First-principles data

Crystal  Symmetry  System  Functional  Remark  Result
C2 Mo1 Ti1 V1  No. 160  -  DFT (PBEsol)  -  lattice constant a 2.994 Å; lattice constant c 21.04 Å; density 6.671 g/cm³; mean distance to the nearest neighbour 2.073 Å
Al2 As1 Ga1 Sb2  No. 119  -  DFT (PBE)  -  bulk modulus 54 GPa
antifluorite Li2Te  Fm-3m  -  DFT (PBEsol)  -  mean electron mass 0.35 electron masses
Au1 Ge1 Zn2  No. 216  -  DFT (PBEsol)  doubtful: the cell is unstable against strain in DFT  elastic constant C11 71.49 GPa; elastic constant C12 107.0 GPa; elastic constant C44 -8.98 GPa
ordered Ge$_{0.25}$Si$_{0.75}$  No. 115  strained +1.5% in shear between [110] and [001]  DFT (PBEsol)  -  mean distance to the nearest neighbour 2.366 Å; shortest distance from Si to its first shell of neighbours 2.357 Å; longest distance from Si to its first shell of neighbours 2.404 Å
Ga1 N3 Sc2  No. 139  -  PBEsol on HSE06 bands + SOC  -  electron mobility at 300 K (mean over directions) 234.6 cm²/(V s); electron mobility at 300 K (in the basal plane) 341.7 cm²/(V s); electron mobility at 300 K (along c) 20.26 cm²/(V s); hole mobility at 300 K (mean over directions) 165.6 cm²/(V s); hole mobility at 300 K (in the basal plane) 200.3 cm²/(V s); hole mobility at 300 K (along c) 96.01 cm²/(V s)
ScAlN2  R-3m  +1.6% biaxial strain in the (0001) plane, other dimensions held  DFT (PBEsol)  -  hole mass (harmonic mean over directions) 0.475 m_e; energy relative to the unstrained cell 8.760 meV/atom; mean in-plane stress, positive in tension 8.973 GPa
D022 tantalum trialuminide  -  -3.6% (110) biaxial strain, out-of-plane dimension fixed  DFT (PBEsol)  -  density of states within about 0.2 eV of the Fermi level 0.132 states/eV per atom; resistivity times mean free path, ρλ (mean over directions) 54.83 10⁻¹⁶ Ω m²; energy relative to the unstrained cell 50.98 meV/atom; mean in-plane stress, positive in tension -15.90 GPa
CuAu-ordered Ga$_{0.5}$Al$_{0.5}$As  -  +1.6% strain along the [001] axis, no transverse cell relaxation  DFT (PBEsol)  -  hole mass (harmonic mean over directions) 0.138 m_e; energy relative to the unstrained cell 1.924 meV/atom; uniaxial stress, positive in tension 1.703 GPa
Ag1 Al3  No. 123  -  DFT (PBE)  -  energy of formation -0.02 eV per atom
Ba4Cl5F3  P-43m  -  DFT (PBEsol)  -  highest zone-centre vibration of the computed cell 219.6 cm⁻¹
TaW2N3  P-6m2  -  DFT (r2SCAN)  -  energy of formation -0.52 eV per atom